crystal; system; theory; remark; imaginary frequency ν‡ with the rest of the glass network frozen [cm-1]; P–O distance (attacked atom to leaving atom) [Å]; distance of the molecule's attacking hydrogen atom from the attacked phosphorus atom [Å]; H···H distance (attacking atom of the molecule to transferred atom) [Å]; distance between the leaving O and the transferred H [Å]
phosphosilicate glass (P/Si molar ratio 0.125, simulated as Si₃₂P₄O₇₄); reaction P-O + H2 → P-H + H-O of one molecule with one P-O bond, at one 1.55 Å bond picked for a low transition state, with the attacked P bonded to 4 O, and the leaving O to 1 P and 1 Si at an angle of 147° to the bond, at the transition state; r2SCAN+rVV10; "the glass is a bond-switching model; the highest of 2 saddles; the H passes by way of another atom; a higher saddle may lie on the way"; 1373; 1.55; 1.93; 1.14; 2.66